DFT results

crystal & symmetry & method & mean atomic volume [Å3/atom] \\
\hline
ordered ZnS$_{0.25}$Se$_{0.25}$Te$_{0.5}$ & Amm2, #38 & PBEsol & 24 \\
Zr$_4$AsN$_2$S & P$\bar{6}$m2, #187 & r²SCAN & 15 \\